DFT results

At the r2SCAN with half a core hole level, an O atom (of a hydroxyl; neighbours Ga at 1.84 Å (which has 4 O), Zn at 2.00 Å (4 O); H at 0.982 Å; 0.98 Å from the defect) at interstitial H (charge +1; as a hydroxyl; nearest metals Ga at 2.3 Å, Zn at 2.6 Å, Zn at 2.8 Å, Ga at 3.3 Å and In at 3.5 Å) in low-density a-InGaZnO4 (ρ = 5.24 g/cm³) (smeared by 1 eV, energy axis anchored to the peak position measured for ZnO) (remark: such values missed their lab check; a learned potential made the glass) shows an O K-edge onset energy (σ = 0.25 Mb) of 534.41 eV, an O K-edge absorption centroid position in the 528–548 eV window of 540.22 eV and an O K-edge absorption peak energy (single peak) of 540.1 eV.